First-principles data

r²SCAN run on Ba₃Se₂Te in P3̄m1 (remark: without LO-TO splitting) finished: highest-frequency Γ mode without LO–TO splitting = 149 cm⁻¹
PET-OMat-S (machine-learned potential) run on Zr₅Ti in C2/m (remark: without LO-TO splitting) finished: highest-frequency Γ mode without LO–TO splitting = 165 cm⁻¹
MACE-MPA-0 (machine-learned potential) run on K2BaO2 in P-3m1 (remark: without LO-TO splitting) finished: highest-frequency Γ mode without LO–TO splitting = 315 cm⁻¹
PBEsol run on BaCa3Zn2 in P4mm (remark: without LO-TO splitting) finished: highest-frequency Γ mode without LO–TO splitting = 173 cm⁻¹
r²SCAN run on HgBa₂O₂Cl₂ in C2/m (remark: without LO-TO splitting) finished: highest-frequency Γ mode without LO–TO splitting = 599 cm⁻¹
Stillinger-Weber (force field) run on Cd₄SSeTe₂ in P4̄2m, +2.25% shear strain between [001] and [100] (remark: without LO-TO splitting) finished: highest-frequency Γ mode without LO–TO splitting = 340 cm⁻¹
HSE06 run on CdPb₄STe₄ in R3̄m, +0.8% biaxial strain in the (0001) plane (remark: without LO-TO splitting) finished: highest-frequency Γ mode without LO–TO splitting = 187 cm⁻¹
LDA run on TlCuO₂ in R3̄m (remark: without LO-TO splitting) finished: highest-frequency Γ mode without LO–TO splitting = 648 cm⁻¹
rev-vdW-DF2 run on Rh₂BaGeAs in I4mm, +3% biaxial strain in the (001) plane (remark: without LO-TO splitting) finished: highest-frequency Γ mode without LO–TO splitting = 226 cm⁻¹
r²SCAN run on Ag₄PdCa in F4̄3m, -0.5% biaxial strain in the (111) plane (remark: without LO-TO splitting) finished: highest-frequency Γ mode without LO–TO splitting = 259 cm⁻¹
SevenNet-0 (machine-learned potential) run on CaCuSi3 in I4mm (remark: without LO-TO splitting) finished: highest-frequency Γ mode without LO–TO splitting = 374 cm⁻¹
LDA run on PbSi₃CGe₃ in Pmm2 (remark: without LO-TO splitting) finished: highest-frequency Γ mode without LO–TO splitting = 755 cm⁻¹
PBEsol run on WC-type MoC, +2% biaxial strain in the (0001) plane, other dimensions held (remark: without LO-TO splitting) finished: highest-frequency Γ mode without LO–TO splitting = 577 cm⁻¹
SevenNet-l3i5 (machine-learned potential) run on SnPbSeS in Pmm2 (remark: without LO-TO splitting) finished: highest-frequency Γ mode without LO–TO splitting = 197 cm⁻¹
PBEsol run on TaSb4 in C2/c (remark: without LO-TO splitting) finished: highest-frequency Γ mode without LO–TO splitting = 203 cm⁻¹
SevenNet-0 (machine-learned potential) run on Li2ZnPbO4 in I-42m (remark: without LO-TO splitting) finished: highest-frequency Γ mode without LO–TO splitting = 515 cm⁻¹